Computed values

According to DFT-r2SCAN, tetragonal intermetallic Pt2CdGa in P4/mmm, no. 123 has a net magnetization of 0.00 Bohr magnetons per atom.
At the DFT-r2SCAN level, cubic Sr2YSbO6 in Fm-3m, no. 225 shows a net magnetization of 0.00 Bohr magnetons per atom.
At the DFT-r2SCAN level, hexagonal hafnium osmium antimonide (Hf6OsSb2) in P-62m, no. 189 shows a net magnetization of 0.00 Bohr magnetons per atom.
According to r²SCAN+D4, rhombohedral Si2OBr6 in R-3, no. 148 has a net magnetization of 0.00 Bohr magnetons per atom.
At the DFT-r2SCAN level, hexagonal barium rhodium iodide (Ba2Rh2I) in P63/mmc, no. 194 (remark: the magnetic order is undecided) shows a net magnetization of 0.22 Bohr magnetons per atom.
According to DFT-r2SCAN, cubic rubidium hexaboride in Pm-3m, no. 221 has a net magnetization of 0.00 Bohr magnetons per atom.
At the DFT-PBEsol level, tetragonal calcium ruthenium boride (CaRuB) in P4/nmm, no. 129 shows a net magnetization of 0.00 Bohr magnetons per atom.
According to r²SCAN+rVV10, cubic antimony selenobromide in F-43m, no. 216 has a net magnetization of 0.00 Bohr magnetons per atom.
At the DFT-r2SCAN level, rhombohedral InSbSe2 in R3m, no. 160 shows a net magnetization of 0.00 Bohr magnetons per atom.
According to DFT-PBEsol, trigonal SnSbTe in P3m1, no. 156 has a net magnetization of 0.00 Bohr magnetons per atom.
According to DFT-r2SCAN, monoclinic lithium scandium tantalum oxide (Li5Sc2TaO8) in C2, no. 5 has a net magnetization of 0.00 Bohr magnetons per atom.
At the DFT-r2SCAN level, CsCl-type LuMg shows a net magnetization of 0.00 Bohr magnetons per atom.
According to DFT-r2SCAN, trigonal sodium lithium cadmium oxide (NaLiCdO2) in P3m1, no. 156 has a net magnetization of 0.00 Bohr magnetons per atom.
According to r²SCAN+rVV10, CeCl2F6 in Cm has a net magnetization of 0.00 Bohr magnetons per atom.
At the DFT-r2SCAN level, tetragonal potassium manganese selenide (KMnSe2) in I-4m2, no. 119 shows a net magnetization of 1.00 Bohr magnetons per atom.
At the r²SCAN+rVV10 level, rhombohedral cesium protactinium fluoride (CsPaF6) in R-3, no. 148 shows a net magnetization of 0.00 Bohr magnetons per atom.
According to DFT-r2SCAN, Ti2AuBe2 in P4/mbm has a net magnetization of 0.00 Bohr magnetons per atom.
At the DFT-r2SCAN level, hexagonal zirconium beryllium silicide (Zr2Be3Si) in P-6m2, no. 187 shows a net magnetization of 0.00 Bohr magnetons per atom.
At the DFT-r2SCAN level, tetragonal LaCuPO in P4/nmm, no. 129 shows a net magnetization of 0.00 Bohr magnetons per atom.
At the r²SCAN+rVV10 level, ScRu2 in P63/mmc shows a net magnetization of 0.00 Bohr magnetons per atom.
According to r²SCAN+D4, 3R-molybdenum ditelluride has a net magnetization of 0.00 Bohr magnetons per atom.
At the r²SCAN+rVV10 level, rhombohedral Ba5SrC12O12N12 in R-3, no. 148 shows a net magnetization of 0.00 Bohr magnetons per atom.
According to DFT-r2SCAN, trigonal Sm2O2Se in P-3m1, no. 164 (remark: 4f moments left out) has a net magnetization of 0.00 Bohr magnetons per atom.
According to r²SCAN+rVV10, tetragonal barium tin fluoride (Ba3Sn4F2) in I4/mmm, no. 139 has a net magnetization of 0.00 Bohr magnetons per atom.